Computed values

Crystal	System	Method	Remark	¹⁷O quadrupole coupling constant (C_Q) [MHz]
amorphous 2:2:1 indium-gallium-zinc oxide	O atom (bonded to 1 In and 2 Ga at 1.85 to 2.21 Å), defect-free, melt-quenched sample 2	HSE06 on r²SCAN geometries	such values missed their lab check; a learned potential made the glass	5.37
a-InGaZnO4 obtained at a quenching rate of 270 K ps⁻¹	O atom (bonded to 1 In and 2 Ga at 1.81 to 2.13 Å), defect-free, melt-quenched sample 4	HSE06 on r²SCAN geometries	such values missed their lab check; a learned potential made the glass	4.57